Computed values

r2SCAN+rVV10 predicts that YZnPS (space group R-3m) has an elastic constant (C11) of 129 GPa, an elastic constant (C12) of 41.1 GPa, an elastic constant (C13) of 22.2 GPa, an elastic constant (C33) of 42.0 GPa, an elastic constant (C44) of 13.2 GPa and an elastic constant (C14) of -1.6 GPa.
r²SCAN gives Zr4O5N2 (space group P1) an elastic constant (C44) of 107 GPa, an elastic constant (C55) of 128 GPa, an elastic constant (C66) of 135 GPa, an elastic constant (C14) of -1.0 GPa, an elastic constant (C15) of -0.4 GPa and an elastic constant (C16) of -0.1 GPa.
r²SCAN gives Bi5Cu4S10 (space group C2/m) an elastic constant (C44) of 19.0 GPa, an elastic constant (C55) of 26.5 GPa, an elastic constant (C66) of 13.9 GPa, an elastic constant (C15) of -2.9 GPa, an elastic constant (C25) of -3.1 GPa and an elastic constant (C35) of -4.5 GPa.
r²SCAN gives SrAu4In2Al (space group R-3m) an elastic constant (C11) of 109 GPa, an elastic constant (C12) of 72.0 GPa, an elastic constant (C13) of 41.4 GPa, an elastic constant (C33) of 72.3 GPa, an elastic constant (C44) of 6.9 GPa and an elastic constant (C14) of -4.1 GPa.
r²SCAN predicts that Mo2Ni3Si (space group P6_3/mmc) has an elastic constant (C11) of 434 GPa, an elastic constant (C12) of 153 GPa, an elastic constant (C13) of 172 GPa, an elastic constant (C33) of 496 GPa and an elastic constant (C44) of 139 GPa.
r2SCAN+U gives Ba2Mn2TiSi2O9(PO4) (space group P-1) an elastic constant (C11) of 212 GPa, an elastic constant (C12) of 74.3 GPa, an elastic constant (C13) of 58.5 GPa, an elastic constant (C22) of 215 GPa, an elastic constant (C23) of 39.0 GPa and an elastic constant (C33) of 79.5 GPa.
r²SCAN gives ScRh2 (space group Fd-3m) an elastic constant (C11) of 266 GPa, an elastic constant (C12) of 150 GPa and an elastic constant (C44) of 101 GPa.
r²SCAN gives Sr2PdInO6 (space group P21/c) an elastic constant (C11) of 214 GPa, an elastic constant (C12) of 121 GPa, an elastic constant (C13) of 119 GPa, an elastic constant (C22) of 207 GPa, an elastic constant (C23) of 98.0 GPa and an elastic constant (C33) of 237 GPa.
r²SCAN predicts that TiNb4Mo3 (space group Pmmm) has an elastic constant (C11) of 325 GPa, an elastic constant (C12) of 136 GPa, an elastic constant (C13) of 143 GPa, an elastic constant (C22) of 276 GPa, an elastic constant (C23) of 182 GPa and an elastic constant (C33) of 274 GPa.
r²SCAN predicts that Hf2ON2 (space group P1) has an elastic constant (C11) of 373 GPa, an elastic constant (C12) of 148 GPa, an elastic constant (C13) of 152 GPa, an elastic constant (C22) of 372 GPa, an elastic constant (C23) of 156 GPa and an elastic constant (C33) of 375 GPa.
r²SCAN gives Eu3Ga2P4 (space group C2/c) an elastic constant (C44) of 26.2 GPa, an elastic constant (C55) of 32.0 GPa, an elastic constant (C66) of 37.0 GPa, an elastic constant (C15) of 2.9 GPa, an elastic constant (C25) of -2.1 GPa and an elastic constant (C35) of -13.1 GPa.
r²SCAN predicts that AgNiSnS4 (space group Imma) has an elastic constant (C11) of 109 GPa, an elastic constant (C12) of 45.1 GPa, an elastic constant (C13) of 62.7 GPa, an elastic constant (C22) of 138 GPa, an elastic constant (C23) of 78.1 GPa and an elastic constant (C33) of 103 GPa.
r²SCAN predicts that Sm2ZrS5 (space group Pnma) has an elastic constant (C44) of 54.9 GPa, an elastic constant (C55) of 44.3 GPa and an elastic constant (C66) of 51.3 GPa.
r²SCAN predicts that VCr4Mn5 (space group P4/mmm) has an elastic constant (C11) of 153 GPa, an elastic constant (C12) of 57.2 GPa, an elastic constant (C13) of 47.9 GPa, an elastic constant (C33) of 189 GPa, an elastic constant (C44) of 87.4 GPa and an elastic constant (C66) of 89.2 GPa.
r²SCAN gives SrTb2O4 (space group Pnma) an elastic constant (C44) of 72.3 GPa, an elastic constant (C55) of 59.7 GPa and an elastic constant (C66) of 59.1 GPa.
r²SCAN predicts that La5Ir3In2 (space group I2_13) has an elastic constant (C11) of 104 GPa, an elastic constant (C12) of 55.3 GPa and an elastic constant (C44) of 13.5 GPa.
r2SCAN+rVV10 predicts that NbS2BrCl (space group P-1) has an elastic constant (C44) of 9.6 GPa, an elastic constant (C55) of 3.7 GPa, an elastic constant (C66) of 30.7 GPa, an elastic constant (C14) of 0.3 GPa, an elastic constant (C15) of 2.7 GPa and an elastic constant (C16) of 6.4 GPa.
r²SCAN gives Zr5Ga2Si2 (space group Cmce) (remark: elastically unstable) an elastic constant (C44) of 63.2 GPa, an elastic constant (C55) of 57.6 GPa and an elastic constant (C66) of -65.5 GPa.
r2SCAN+U predicts that SrCrTi(PO4)3 (space group R3c) has an elastic constant (C11) of 202 GPa, an elastic constant (C12) of 90.8 GPa, an elastic constant (C13) of 101 GPa, an elastic constant (C33) of 230 GPa, an elastic constant (C44) of 67.2 GPa and an elastic constant (C14) of -16.4 GPa.
r²SCAN gives Nb2PtZn3 (space group P6_3/mmc) an elastic constant (C11) of 294 GPa, an elastic constant (C12) of 118 GPa, an elastic constant (C13) of 130 GPa, an elastic constant (C33) of 300 GPa and an elastic constant (C44) of 95.3 GPa.
r2SCAN+U gives Ni3(AsO4)2 (space group Cmce) an elastic constant (C11) of 239 GPa, an elastic constant (C12) of 92.1 GPa, an elastic constant (C13) of 106 GPa, an elastic constant (C22) of 275 GPa, an elastic constant (C23) of 101 GPa and an elastic constant (C33) of 249 GPa.
r²SCAN gives Sr2Ta2O5N (space group P4/mmm) an elastic constant (C11) of 415 GPa, an elastic constant (C12) of 102 GPa, an elastic constant (C13) of 101 GPa, an elastic constant (C33) of 418 GPa, an elastic constant (C44) of 92.2 GPa and an elastic constant (C66) of 84.7 GPa.
r2SCAN+rVV10 predicts that AgSbSe (space group Pnma) has an elastic constant (C44) of 13.6 GPa, an elastic constant (C55) of 18.7 GPa and an elastic constant (C66) of 1.6 GPa.
r²SCAN gives Er2Cu(SO4)2(TeO3)2 (space group P-1) an elastic constant (C45) of 6.2 GPa, an elastic constant (C46) of -3.4 GPa and an elastic constant (C56) of 2.0 GPa.
r²SCAN gives CuGa3 (space group Immm) an elastic constant (C11) of 124 GPa, an elastic constant (C12) of 57.9 GPa, an elastic constant (C13) of 57.1 GPa, an elastic constant (C22) of 122 GPa, an elastic constant (C23) of 62.8 GPa and an elastic constant (C33) of 113 GPa.
r²SCAN predicts that Cu3VSe2S2 (space group Cmm2) has an elastic constant (C11) of 83.1 GPa, an elastic constant (C12) of 33.1 GPa, an elastic constant (C13) of 19.9 GPa, an elastic constant (C22) of 74.1 GPa, an elastic constant (C23) of 20.0 GPa and an elastic constant (C33) of 88.5 GPa.
r²SCAN gives PdAu3In (space group Cmcm) an elastic constant (C44) of 52.6 GPa, an elastic constant (C55) of 53.3 GPa and an elastic constant (C66) of 23.2 GPa.
r²SCAN gives Mg8AgZn2 (space group Immm) an elastic constant (C11) of 92.0 GPa, an elastic constant (C12) of 40.1 GPa, an elastic constant (C13) of 17.2 GPa, an elastic constant (C22) of 58.6 GPa, an elastic constant (C23) of 49.1 GPa and an elastic constant (C33) of 75.9 GPa.
r²SCAN predicts that La4CuSn8 (space group Pmm2) has an elastic constant (C11) of 115 GPa, an elastic constant (C12) of 39.8 GPa, an elastic constant (C13) of 41.8 GPa, an elastic constant (C22) of 96.0 GPa, an elastic constant (C23) of 47.6 GPa and an elastic constant (C33) of 61.0 GPa.
r²SCAN gives La8AuAl2 (space group C2/m) an elastic constant (C46) of 0.6 GPa.
r²SCAN gives Hf3Rh4Cu (space group Pmmm) an elastic constant (C44) of 97.5 GPa, an elastic constant (C55) of 78.8 GPa and an elastic constant (C66) of 89.1 GPa.
r²SCAN gives AlAsO4 (space group P3_121) an elastic constant (C11) of 57.9 GPa, an elastic constant (C12) of 17.5 GPa, an elastic constant (C13) of 18.7 GPa, an elastic constant (C33) of 92.8 GPa, an elastic constant (C44) of 35.8 GPa and an elastic constant (C14) of 5.4 GPa.